First-principles data

Compound, Space group, Case, Method, Remark, Result
N2 precursor or reactant on an unpassivated β-Ga2O3(010) surface, -, "coverage 0.73 per nm², intact", r2SCAN+rVV10, "the surface is metastable, as it has a lower form", "adsorption energy, negative when adsorption is favourable -0.40 eV"
conversion of adsorbed CH2CHC and adsorbed oxygen into adsorbed CH2CC and adsorbed OH on Ir(211), -, -, harmonic transition-state theory on rev-vdW-DF2, this method missed its lab check on barriers, "log₁₀(k1/s⁻¹), forward step, per site with θ = 1 for each adsorbed reactant, T = 200 °C -3.7; log₁₀(k1/s⁻¹), forward step, per site with θ = 1 for each adsorbed reactant, T = 300 °C -0.7; log₁₀(k1/s⁻¹), forward step, per site with θ = 1 for each adsorbed reactant, T = 400 °C 1.4; log10 of the reverse rate constant in s⁻¹ at 300 °C, per site at unit coverages -1.7"
α-cristobalite SiO2(101) surface with 4.9 single silanols/nm², -, "etch step (*O)2TiF2 + HF(g) → (*O)TiF3 + *OH (HF breaking the Ti-O back bond; once the site has reacted with 1 HF; Ti in place of the reacting Si atom; the site also has a dative bond to *OH), 1.63 nm² cell", r2SCAN+rVV10, not checked against measurements, pre-reaction adsorption energy (negative = favorable) -0.72 eV; reaction energy from separated reactants to product -0.49 eV
"loss of one I atom from adsorbed SiI3OCH3 to the surface, forming SiI2OCH3* and I*, on Si-terminated TaSi2(10-12)", -, -, RPBE//rev-vdW-DF2, "the reactant is unbound in this method, so this means little", activation energy (Ea) relative to the adsorbed reactant state 0.30 eV
bare Co(0001) surface, -, "reaction [C5H7O2]* + HfCl4 → Cl* + [C5H7O2]HfCl3* at a full inhibitor layer of acetylacetone (enol) (bound by Hacac → C5H7O2* + ½ H2; 2.7 per nm²), 1.47 nm² cell, gas at 10 Pa", transition-state theory on r2SCAN+rVV10, "not checked against measurements; from a constrained structure, not a true saddle; the product can fall back, so it assumes a further step that takes 1 s; with estimated vibrations", "log10 of the net turnover frequency in s⁻¹ at 150 °C, neglecting competing reactions -0.2; log10 of the net turnover frequency in s⁻¹ at 250 °C, neglecting competing reactions -2.5; log10 of the net turnover frequency in s⁻¹ at 350 °C, neglecting competing reactions -4.1"
amorphous InGaZnO4 generated with a cooling rate of 270 K/ps, -, "O atom (bonded to 1 In and 2 Ga; 3.28 Å from the defect) at interstitial H (charge +1; as a hydroxyl; nearest metals Ga at 2.3 Å, Zn at 2.5 Å, Zn at 2.7 Å, In at 2.8 Å and In at 3.5 Å)", LAK on r2SCAN geometries, such values missed their lab check; a learned potential made the glass; includes a lasting rearrangement of the glass, C_Q (e²qQ/h) of ¹⁷O 4.12 MHz
gas-phase dissociation BHEt2⁺ → BEt2 + H⁺, -, -, ωB97M-V//ωB97X-D3(BJ), not checked against measurements, ΔE_diss(0 K) 8.34 eV
dissociation of adsorbed CH3CH2CH2CH into adsorbed CH3CH2CH2C and adsorbed H on the Si-terminated (021) surface of C49-TiSi2 (indexed with a < c < b), -, -, harmonic transition-state theory on RPBE//rev-vdW-DF2, -, "log10 of the forward rate constant in s⁻¹ at 200 °C 5.5; log10 of the forward rate constant in s⁻¹ at 300 °C 6.8; log10 of the forward rate constant in s⁻¹ at 400 °C 7.8; log10 of the reverse rate constant in s⁻¹ at 300 °C, per site at unit coverages 3.6"
WCl5 adsorbate on W(110), -, -, rev-vdW-DF2, "this method missed its lab check; some starts fell apart, so it may be short-lived", "surface binding energy of the adsorbate, Eb (negative if bound) -5.70 eV; formation energy referenced to solid W and gas-phase HCl and H2 -6.40 eV"
Au, Fm-3m, "intrinsic stacking fault on (111), under 3% tensile strain along the plane's normal, counting the work against that constant stress", RPBE on r2SCAN geometries, not checked against measurements, fault energy per unit area 7.8 mJ/m²
interstitial hydrogen in a monoclinic HfO2(010) stack between W(110) electrodes, -, "10.2 Å from the electrode's outer plane at interface 2, in the monoclinic HfO2, 9.4×10¹³ per cm²", HSE06, one site in one model, "charge state of the defect when the electrode sets the Fermi level 1 e; Bader electron transfer from the defect to the electrode 0.26; nearest-neighbor distance of the H atom, to O 0.970 angstrom; QTAIM atomic charge of H 0.59 e"
conversion of adsorbed CH2CC and adsorbed oxygen into adsorbed CHCC and adsorbed OH on Rh(211), -, -, r2SCAN+rVV10//rev-vdW-DF2, the same calculation in rev-vdW-DF2 missed its lab check; the slab's lower magnetic state isn't used, activation energy relative to the separately adsorbed reactants 1.32 eV
h-BN on monolayer WSe2, -, mean line of the regular W atoms inside the monolayer WSe2 in a stack, r2SCAN ΔSCF on HSE06+D3(BJ) geometries, one small model of the interface, "core-level W 4f7/2 binding energy (from the valence band maximum of monolayer WSe2, calibrated to one measured line) 31.57 eV"
gaseous Rh(MeCp)(C2H4)2, -, -, ωB97M-V//PBE0-D3(BJ), -, ground-state spin multiplicity 1
polar o-phase (Pca21) ZrO2 (101) film with 8 layers of metal ions and vacuum on both sides, -, "polar axis c, with 2 × (O replaced by 2 F) on each face per 37 Å² cell", r2SCAN+rVV10, not checked against measurements; it may have no barrier to the lower form; only metastable, ⟨M–O⟩ bond length of 3-coordinated O at the negative polar (P⁻) termination 2.10 angstrom; ⟨q_Bader⟩ of O bound to 3 cations at the P− face -1.30 e
cluster of 3 W atoms on Si(111) terminated by a single H on each top Si atom, -, "lowest form found, including any reaction with the surface", r2SCAN+rVV10, "it reacts with the surface, and a lower structure may well be missing", shortest W-W internuclear distance in the cluster 2.42 angstrom; shortest adsorbate–H(surface) distance 1.72 angstrom; qB(cluster) 1.71 e; net spin magnetization of the cluster by Hirshfeld partitioning 0.0 μB; cluster/support interaction energy with the isolated cluster kept at its adsorbed geometry (positive for attraction) 8.96 eV
polar dissociation of an isolated RuOF4 molecule to RuOF3⁺ and F⁻ by electron impact, -, -, B2GP-PLYP-D3(BJ)//ωB97X-D3(BJ), not checked against measurements, thermochemical threshold at 0 K 10.56 eV
amorphous In-Ga-Zn oxide (In:Ga:Zn = 3:1:1), -, "O atom (bonded to 2 In, 1 Ga and 1 Zn; 3.84 Å from the defect) at an O vacancy (charge 0; the missing O was bonded to 2 In and 1 Zn; nearest metals In at 2.0 Å, Zn at 2.1 Å, In at 2.6 Å, In at 2.7 Å and Ga at 3.4 Å)", r2SCAN, not checked against measurements; a learned potential made the glass; it may ionize in a larger cell; with the core hole its sign may differ, initial-state O 1s core-level binding energy shift relative to the O average in the defect-free film 0.41 eV; initial-state O 1s core-level binding energy shift relative to the same atom in the defect-free structure -0.06 eV
aqueous [HfF2(H2O)6]²⁺, -, "dodecahedral, singlet", B3LYP-D4/C-PCM with no outer waters, -, highest harmonic frequency 3819 1/cm
"breaking of the Si-O bond in a cluster model of SiO2, Si(OSiH3)(OH)2-OSiH3, on reaction with HF in the aqueous phase", -, "3 further explicit waters, etchant at 1 mol/L, associative path", LC-ωPBE-D3(BJ)/SMD//B3LYP-D4, this method missed its lab check, "relative Gibbs energy of the pre-reactive complex (25 °C, separated reactants as zero) 17.9 kJ mol⁻¹; free energy of TS1 with respect to the isolated reactants at 25 °C (Si–F formation with 2 H transfers) 57.2 kJ mol⁻¹; Gibbs free energy of the first intermediate (adduct) relative to the separated reactants at 25 °C 47.1 kJ mol⁻¹; Gibbs free energy change from the separated reactants to the second intermediate, an adduct, at 25 °C 43.8 kJ mol⁻¹; TS3 free energy vs. free reactants (Si-O bond rupture, 25 °C) 50.7 kJ mol⁻¹; Gibbs energy ΔG of the post-reactive complex relative to the reactants at infinite separation (25 °C) 16.8 kJ mol⁻¹"
"loss of one H atom from adsorbed CH2CHCHC to the surface, forming CHCHCHC* and H*, on Si-terminated CoSi2(111)", -, -, harmonic transition-state theory on rev-vdW-DF2, this method missed its lab check on barriers, "log10 of the forward rate constant in s⁻¹ at 200 °C 8.6; log10 of the forward rate constant in s⁻¹ at 300 °C 9.4; log10 of the forward rate constant in s⁻¹ at 400 °C 9.9; log10 of the reverse rate constant in s⁻¹ at 300 °C, per site at unit coverages 7.8"
clean TiN(100), -, "bis(ethylcyclopentadienyl)ruthenium adsorbed on a full inhibitor layer of trichloro(propyl)silane (bound by Si(nPr)Cl3 → SiC3H7Cl2* + Cl*; 1.7 per nm²), 1.78 nm² cell", transition-state theory on rev-vdW-DF2//r2SCAN+rVV10, not checked against measurements; with estimated vibrations, "Arrhenius activation energy of molecular desorption at 250 °C 0.68 eV; 150 °C rate constant for desorption as the intact molecule, as log10(k/s⁻¹) 10.1; 250 °C rate constant for desorption as the intact molecule, as log10(k/s⁻¹) 11.7; 350 °C rate constant for desorption as the intact molecule, as log10(k/s⁻¹) 12.7"
hydroxylated α-Al2O3(0001) termination with 15.3 μ-OH/nm², -, "Cl atom (in Cl3Ti; bonded to Ti; accepting an H bond from O; Cl-Ti 2.27 Å; one of 2 alike) of the adsorbed product of the step O-H* + TiCl4 → O-TiCl3* + HCl, coverage 0.73 per nm²", r2SCAN ΔSCF on r2SCAN+rVV10 geometries, not checked against measurements; the product may have lower forms, "Cl 2p3/2 core-level shift with respect to Ti-bound Cl in gaseous TiCl4 -3.42 eV; Cl 2p3/2 binding-energy shift excluding final-state relaxation, relative to Cl bound to Ti in gaseous TiCl4 -2.50 eV; final-state term of ΔBE(Cl 2p3/2) vs. gas-phase TiCl4 (reference Cl bonded to Ti) -0.92 eV"
clean monoclinic HfO2(-111) surface, -, "F atom (bonded to 2 Hf of the surface) of reacted XeF2 (split into Xe (on Hf) and 2 × F (on Hf)), coverage 0.76 per nm²", r2SCAN on r2SCAN+rVV10 geometries, other products may be lower, "initial-state Bader charge of F (no core hole) -0.76 e; Bader atomic charge q(F) in the core-hole final state, hole charge counted -0.01 e; ΔN_Bader of the adsorbate (core-hole state minus ground state, overestimates charge transfer) 0.22"
aqueous cleavage of the Si-O bond of Si(OH)3-OCH3 (a cluster model of deposited SiO2) by water, -, "3 further explicit waters, in pure water, associative path", r2SCAN-D4/SMD//B3LYP-D4, this method missed its lab check, Gibbs energy ΔG of the post-reactive complex relative to the reactants at infinite separation (25 °C) 3.0 kJ mol⁻¹
reaction of adsorbed Ti(CH3)2Cl2 with adsorbed H to form adsorbed Ti(CH3)Cl2 and adsorbed CH4 on the Al-terminated (110) facet of Al3Ti, -, -, optB88-vdW//rev-vdW-DF2, the same calculation in rev-vdW-DF2 missed its lab check, activation energy relative to the separately adsorbed reactants 0.96 eV
dissociative electron attachment to gas-phase MoF4(NH2) forming NH2⁻ and MoF4, -, -, PBE0-D3(BJ)//ωB97X-D3(BJ), not checked against measurements, thermochemical threshold at 0 K 2.40 eV
O-atom loss on electron ionization of gaseous HNO (products: NH⁺ + O + 2 e⁻), -, -, ωB97M-V//ωB97X-D3(BJ), not checked against measurements; a ground state's spin is unsure, thermochemical threshold at 0 K 18.54 eV
C2H2 adsorbed on N-terminated ε-TaN(10-11), -, -, rev-vdW-DF2, -, "closest C(ads)–Ta(surf) contact 2.14 angstrom; r_max(C–H), adsorbate-internal bonds 1.10 angstrom; C–C bond length in the adsorbate 1.42 angstrom"
Si3N4, -, "recoil event initiated on the silicon sublattice, β-Si3N4 structure, bonded to 4 N, 182-atom cell at 0 K, kicked about 3° off the line of one of its bonds, away from that neighbour, 68° from pointing at a bonded neighbour, 87° from the c axis, on a line that passes 1.4 Å from the N atom 4.8 Å ahead", r2SCAN molecular dynamics, not checked against measurements, displacement threshold Td for residual damage of any type 37.4 eV; displacement threshold energy Ed for creating a Frenkel pair of any atom 37.4 eV
gas-phase reaction AlF2I → AlFI + F, -, -, a collision-limit estimate on PBE0-D3(BJ) with Lindemann falloff, not checked against measurements, "log10 of an upper bound on the rate constant in s⁻¹ at 300 °C, in 100 Pa of N2 -41.0"
gaseous TiCl(OMe)⁺, -, "doublet, cation of: chloro(methoxo)titanium", ωB97X-D3(BJ), -, Hirshfeld atomic charge of Ti 1.03 e; Hirshfeld atomic charge of Cl -0.08 e; Hirshfeld charge on the methoxy ligand 0.05 e; spin population (Hirshfeld) of the titanium atom 1.02; spin population (Hirshfeld) of the chlorine atom 0.01; OCH3 group spin population (Hirshfeld) -0.02